Calculated properties

MnPt2Cu [P4/mmm, #123] by r²SCAN => occupation n_3d per Mn atom 5.5, E_F-referenced center of mass of the occupied Mn 3d partial DOS -2.96 eV, occupation n_5d per Pt atom 9.1, E_F-referenced center of mass of the occupied Pt 5d partial DOS -3.32 eV, occupation n_3d per Cu atom 9.7, E_F-referenced center of mass of the occupied Cu 3d partial DOS -2.49 eV
NbRhZn [Imm2, #44] by r²SCAN => occupation n_4d per Nb atom 4.5, E_F-referenced center of mass of the occupied Nb 4d partial DOS -2.58 eV, occupation n_4d per Rh atom 8.4, E_F-referenced center of mass of the occupied Rh 4d partial DOS -2.99 eV, occupation n_3d per Zn atom 9.9, E_F-referenced center of mass of the occupied Zn 3d partial DOS -7.67 eV
Hf3Zr3GeSb2 [P-62m, #189] by r²SCAN => occupation n_5d per Hf atom 3.1, E_F-referenced center of mass of the occupied Hf 5d partial DOS -2.28 eV, occupation n_4d per Zr atom 3.2, E_F-referenced center of mass of the occupied Zr 4d partial DOS -2.04 eV, occupation n_4s per Ge atom 1.2, E_F-referenced center of mass of the occupied Ge 4s partial DOS -9.76 eV
TlBa2InO5 [Ima2, #46] by r²SCAN => occupation n_5s per In atom 0.6, In 5s-band center vs. VBM (occupied states) -5.24 eV, occupation n_5p per In atom 0.8, In 5p-band center vs. VBM (occupied states) -3.25 eV, occupation n_2p per O atom 5.1, O 2p-band center vs. VBM (occupied states) -1.81 eV
Ca2Au4Al3Ge [P-4m2, #115] by r²SCAN => occupation n_4p per Ge atom 3.2, E_F-referenced center of mass of the occupied Ge 4p partial DOS -3.59 eV
VMoGaC [P-6m2, #187] by r²SCAN => occupation n_3d per V atom 3.9, E_F-referenced center of mass of the occupied V 3d partial DOS -2.71 eV, occupation n_4d per Mo atom 5.2, E_F-referenced center of mass of the occupied Mo 4d partial DOS -3.58 eV, occupation n_4s per Ga atom 1.1, E_F-referenced center of mass of the occupied Ga 4s partial DOS -6.83 eV
Cs3Ru2As3 [P2_1/m, #11] by r2SCAN+rVV10 => occupation n_4p per As atom 3.8, E_F-referenced center of mass of the occupied As 4p partial DOS -3.13 eV
SrThNb2O8 [I-4, #82] by r²SCAN => occupation n_6d per Th atom 1.3, Th 6d-band center vs. VBM (occupied states) -2.96 eV, occupation n_5f per Th atom 0.6, Th 5f-band center vs. VBM (occupied states) -1.83 eV, occupation n_4d per Nb atom 2.6, Nb 4d-band center vs. VBM (occupied states) -3.08 eV